DFT results

* BCl3 adsorbed on bare θ-TaN(0001), ending in Ta, coverage 1.12 per nm², intact: vdW-DF2 (remark: the surface is metastable, as it has a lower form; at best metastable, as a reacted form is lower in r2SCAN+rVV10) shortest interfacial Cl-Ta bond, adsorbate Cl to substrate Ta 2.63 Å